First-principles data

r²SCAN run on CoGdSi3 (I4mm) finished: states at the Fermi level per eV per atom of its element (Gd 5d) = 0.20, states at the Fermi level per eV per atom of its element (Gd 4f) = 0.067, states at the Fermi level per eV per atom of its element (Co 3d) = 0.37, states at the Fermi level per eV per atom of its element (Si 3p) = 0.19
r²SCAN run on SnRh5B2 (Immm) finished: states at the Fermi level per eV per atom of its element (Rh 4d) = 0.67, states at the Fermi level per eV per atom of its element (Sn 5s) = 0.084, states at the Fermi level per eV per atom of its element (Sn 5p) = 0.23, states at the Fermi level per eV per atom of its element (B 2p) = 0.13
r²SCAN run on InAgBaGe2 (I-4m2) finished: states at the Fermi level per eV per atom of its element (Ba 5d) = 0.19, states at the Fermi level per eV per atom of its element (Ag 4d) = 0.039, states at the Fermi level per eV per atom of its element (In 5s) = 0.088, states at the Fermi level per eV per atom of its element (In 5p) = 0.10, states at the Fermi level per eV per atom of its element (Ge 4s) = 0.040, states at the Fermi level per eV per atom of its element (Ge 4p) = 0.20
r²SCAN run on Ti2Co4Ga3 (P-3m1) finished: states at the Fermi level per eV per atom of its element (Ti 3d) = 0.60, states at the Fermi level per eV per atom of its element (Co 3d) = 0.32, states at the Fermi level per eV per atom of its element (Ga 4s) = 0.018, states at the Fermi level per eV per atom of its element (Ga 4p) = 0.13
r²SCAN run on AuPtMg6 (R-3m) finished: states at the Fermi level per eV per atom of its element (Pt 5d) = 0.13, states at the Fermi level per eV per atom of its element (Au 5d) = 0.032
r²SCAN+U run on IrMnBi2O8 (Cmmm) finished: states at the Fermi level per eV per atom of its element (Bi 6s) = 0.16, states at the Fermi level per eV per atom of its element (Bi 6p) = 0.029, states at the Fermi level per eV per atom of its element (Mn 3d) = 0.11, states at the Fermi level per eV per atom of its element (Ir 5d) = 0.73, states at the Fermi level per eV per atom of its element (O 2p) = 0.18
r²SCAN run on Cu2Ba4Si21 (Ama2) finished: states at the Fermi level per eV per atom of its element (Ba 5d) = 0.26, states at the Fermi level per eV per atom of its element (Cu 3d) = 0.027, states at the Fermi level per eV per atom of its element (Si 3p) = 0.12
r²SCAN run on Rh4Fe3Mg (R-3m) finished: states at the Fermi level per eV per atom of its element (Fe 3d) = 0.49, states at the Fermi level per eV per atom of its element (Rh 4d) = 0.13